DFT-PBEsol predicts that a single Ni adatom at a B step (with a triangular microfacet) of Ru(0001) (remark: the same calculation in r2SCAN+rVV10 missed its lab check on metal adatoms) has an E_ads(step foot) relative to the gas-phase atom (negative = exothermic) of -5.320 eV.